DFT results

| Crystal | Case | Functional | Remark | Transition level above valence band of bixbyite In2O3 (+3/+2) [eV] | Transition level above valence band of bixbyite In2O3 (+3/+1) [eV] |
|---|---|---|---|---|---|
| W on In's site with added H near the interface of amorphous Al2O3 on bixbyite In2O3(001) | 0.9 Å into the bixbyite In2O3 from interface 1 | HISS | one site in one model; one charge is only metastable; the passivant doesn't stay bonded at the defect; its depth differs with its charge; the same calculation in HSE06 missed its lab check | 4.57 | 4.05 |